Calculated properties

## YMg10Ag2 [Fmmm], (110) surface
r²SCAN results
surface energy: 0.93 J/m2

## ordered Tl3Te1.5S0.5 [C2/m], (001)-oriented surface
r²SCAN results
surface energy: 0.13 J/m2